Calculated properties

[r²SCAN] ZB InP, Au_In, total magnetic moment 1 μB for q = -1 and 0 μB for q = -2 (remark: from an extrapolated curve; such barriers missed their lab check, and real ones can be far lower): classical capture barrier from the configuration-coordinate curves (hole capture at charge -2) = 0.79 eV
[r²SCAN] cubic In2O3, Cr_In, In sublattice position coordinated by 6 O atoms, mean separation 2.19 Å, total spin magnetization 2 μB (charge state +1), 3 μB (charge state 0), metastable state of the 0 defect (remark: the host also self-traps holes; from an extrapolated curve; such barriers missed their lab check, and real ones can be far lower): classical capture barrier from the configuration-coordinate curves (hole capture at charge 0) = 0.05 eV, Marcus capture barrier (hole capture at charge 0) = 0.04 eV
[HSE06] alpha-quartz SiO2 [P3221, #154], H_i-Mg_Si, total magnetic moment 0 μB for q = +1 and 1 μB for q = 0, metastable configuration at q = +1 (remark: it has rearranged away from the named sites; a lower electronic state was found; one vibration describes it poorly; such barriers missed their lab check, and real ones can be far lower): classical capture barrier from the configuration-coordinate curves (hole capture at charge 0) = 0.71 eV
[DD-r2SCAN] alpha-Al2O3, Br_O, total magnetic moment 1 μB for q = +4 and 2 μB for q = +3, metastable configuration at q = +3 (remark: it has rearranged away from the named sites; one charge is never the lowest (negative U); the spin is unsure; an unsure charge correction; such barriers missed their lab check, and real ones can be far lower): classical capture barrier from the configuration-coordinate curves (hole capture at charge +3) = 0.00 eV, Marcus capture barrier (hole capture at charge +3) = 0.00 eV
[r²SCAN] zinc-blende Si0.5Ge0.5, V_Si-V_Si, chemically ordered alloy, total spin moment of 1 μ_B in the +1 charge state and 0 μ_B in the 0 charge state (remark: the same atoms are lower as another defect; it has rearranged away from the named sites; the spin is unsure; may be a broken-symmetry spin state; one charge would lose its carrier to a band; from an extrapolated curve; such barriers missed their lab check, and real ones can be far lower): classical capture barrier from the configuration-coordinate curves (hole capture at charge 0) = 0.05 eV
[DD-r2SCAN] diamond cubic Si [Fd-3m], Au on Si's site next to interstitial H, net spin 1 μB at charge -1 and 0 μB at charge -2 (remark: from an extrapolated curve; such barriers missed their lab check, and real ones can be far lower): classical capture barrier from the configuration-coordinate curves (hole capture at charge -2) = 2.32 eV
[r²SCAN] monoclinic ZrO2, Te_O, O sublattice position coordinated by 4 Zr atoms, mean separation 2.21 Å, total spin magnetization 1 μB (charge state +5), 0 μB (charge state +4), metastable state of the +5 defect (remark: it has rearranged away from the named sites; one charge is never the lowest (negative U); an unsure charge correction; such barriers missed their lab check, and real ones can be far lower): classical capture barrier from the configuration-coordinate curves (electron capture at charge +5) = 2.35 eV
[r²SCAN] diamond-cubic Ge [Fd-3m], Ag on Ge's site, net spin 1 μB at charge -2 and 0 μB at charge -3 (remark: one charge would lose its carrier to a band; the carrier changes its orbital on the way; from an extrapolated curve; such barriers missed their lab check, and real ones can be far lower): classical capture barrier from the configuration-coordinate curves (electron capture at charge -2) = 0.30 eV, classical capture barrier from the configuration-coordinate curves (hole capture at charge -3) = 1.79 eV
[HSE06] zinc-blende GaP [F-43m], W on Ga's site, net spin 1 μB at charge 0 and 0 μB at charge -1 (remark: such barriers missed their lab check, and real ones can be far lower): classical capture barrier from the configuration-coordinate curves (electron capture at charge 0) = 1.22 eV, Marcus capture barrier (electron capture at charge 0) = 1.21 eV
[HSE06] monoclinic HfO2 [P21/c, #14], H_i-F_i, total magnetic moment 1 μB for q = -1 and 0 μB for q = -2, metastable configuration at q = -1 (remark: one charge is never the lowest (negative U); the pair isn't bound at some charges; such barriers missed their lab check, and real ones can be far lower): classical capture barrier from the configuration-coordinate curves (electron capture at charge -1) = 0.08 eV, Marcus capture barrier (electron capture at charge -1) = 0.16 eV
[HSE06] ZnGaInO4 [P2/m, #10], Au_Ga, ordered cation arrangement, net magnetization 1 μB (q = +1), 0 μB (q = 0) (remark: such barriers missed their lab check, and real ones can be far lower): classical capture barrier from the configuration-coordinate curves (electron capture at charge +1) = 0.58 eV, Marcus capture barrier (electron capture at charge +1) = 0.63 eV, classical capture barrier from the configuration-coordinate curves (hole capture at charge 0) = 0.01 eV, Marcus capture barrier (hole capture at charge 0) = 0.01 eV
[HSE06] wurtzite GaN [P63mc], Rh on Ga's site, net spin 2 μB at charge 0 and 3 μB at charge -1 (remark: such barriers missed their lab check, and real ones can be far lower): classical capture barrier from the configuration-coordinate curves (electron capture at charge 0) = 0.10 eV, Marcus capture barrier (electron capture at charge 0) = 0.11 eV, Marcus capture barrier (hole capture at charge -1) = 0.76 eV
[DD-r2SCAN] sinoite (Si2N2O), V_Si, total magnetic moment 0 μB for q = -2 and 1 μB for q = -3, metastable configuration at q = -2 (remark: a lower electronic state was found; one vibration describes it poorly; such barriers missed their lab check, and real ones can be far lower): classical capture barrier from the configuration-coordinate curves (electron capture at charge -2) = 0.01 eV, Marcus capture barrier (electron capture at charge -2) = 0.04 eV
[DD-r2SCAN] 4H-SiC [P63mc, #186], Pt_Si, at the h site of Si, total magnetic moment 1 μ_B for q = +1 and 2 μ_B for q = 0 (remark: the spin is unsure; from an extrapolated curve; such barriers missed their lab check, and real ones can be far lower): classical capture barrier from the configuration-coordinate curves (hole capture at charge 0) = 0.91 eV
[HSE06] MgO [Fm-3m], P on O's site, net spin 1 μB at charge +2 and 2 μB at charge +1 (remark: one charge is never the lowest (negative U); a lower electronic state was found; one vibration describes it poorly; such barriers missed their lab check, and real ones can be far lower): classical capture barrier from the configuration-coordinate curves (electron capture at charge +2) = 0.63 eV, Marcus capture barrier (electron capture at charge +2) = 0.50 eV, classical capture barrier from the configuration-coordinate curves (hole capture at charge +1) = 0.00 eV, Marcus capture barrier (hole capture at charge +1) = 0.06 eV
[HSE06] beta-Si3N4 [P63/m, #176], C_i, total magnetic moment 1 μB for q = +1 and 2 μB for q = 0, metastable configuration at q = 0 (remark: from an extrapolated curve; such barriers missed their lab check, and real ones can be far lower): classical capture barrier from the configuration-coordinate curves (electron capture at charge +1) = 0.01 eV